CuMg2InS4 (I-42m), (102) surface by DFT-r2SCAN => surface energy 0.6 J/m²
MgZn₄O₅(510) slab (Cmc2₁, no. 36) by DFT-r2SCAN => surface energy 1.2 J/m²
In3SbSe6 (P-1), (012) surface by r2SCAN+rVV10 => surface energy 0.3 J/m²
Ba₆Bi₆O₁₇(010) slab (Immm, no. 71) by DFT-r2SCAN (remark: perhaps lowered by a distortion) => surface energy 0.4 J/m²